Computed values

monoclinic Mo₂WNbS₈ (space group Cm) / rev-vdW-DF2 (remark: doubtful) / DOS near E_F (about ±0.4 eV) 0.235 states/eV per atom
HfTiZr2O8 (space group C222), neutral O vacancy (next to 1 Hf, 1 Ti and 1 Zr), 36-atom cell, from the pure elements / r2SCAN+D3(BJ)-ATM (remark: doubtful: it includes the strain energy of another functional's geometry) / formation energy E_f 6.4 eV
BaNCSCl (space group P21/m), (010) surface, 9.1 Å film / HSE06@PBE / E_vac − E_VBM 6.4 eV
rhombohedral Sn₂Pd₂TaSc (space group R3m), (112̄0) face, 4.5 Å thin film / DFT-PBE / calculated band gap 0.2 eV
InGa2Sb2Bi (space group P3m1), (11-20) surface, 4.5 Å film / DFT-PBE / electron affinity (EA) 3.5 eV
cubic TiSrO₃ (space group Pm3̄m), fluorine replacing oxygen (F_{O}), 1 out of 24 / SevenNet-l3i5 (machine-learned potential) / substitutional energy -0.7 eV
orthorhombic ordered Ga₀.₈Al₀.₂P (space group Imm2), (100) face, 5.8 Å thin film / DFT-PBEsol / electron affinity (EA) 5.1 eV
orthorhombic OsB₂ (space group Pmmn), (100) face, 8.6 Å thin film / PET-OMAD-S (machine-learned potential) / surface energy per unit area 2.7 J m⁻²
orthorhombic NiTiSi, (010) face, 5.4 Å thin film / DFT-PBE (remark: doubtful: it includes the strain energy of another functional's geometry) / surface energy per unit area 2.6 J m⁻²
Ta2W2CN3 (space group P3m1), (11-20) surface, 7.3 Å film / PET-OMat-S (machine-learned potential) / surface energy per unit area 2.5 J m⁻²
monoclinic Co₄ZrCaSi₄ (space group C2/m) / MACE-MPA-0 (machine-learned potential) / lowest zone-center optical phonon frequency (negative if imaginary) 110.8 cm⁻¹
monoclinic Fe₄ZrBaP₄ (space group C2/m), (010) face, 7.7 Å thin film / DFT-PBE (remark: doubtful) / workfunction 3.7 eV
alpha-Li₃N, (101̄0) face, 18.8 Å thin film / HSE06@PBE (remark: doubtful: the cell may not be fully relaxed) / electron affinity (EA) 1.7 eV
NbScSe₆, isolated sheet / DFT-PBE / DOS near E_F (about ±0.4 eV) 0.309 states/eV per atom
body-centered cubic Au, (110) face, 11.5 Å thin film / optB88-vdW / DOS near E_F (about ±0.2 eV) 0.304 states/eV per atom
monoclinic Al₇P₃As₄ (space group C2) / HSE06@PBE / calculated band gap 2.2 eV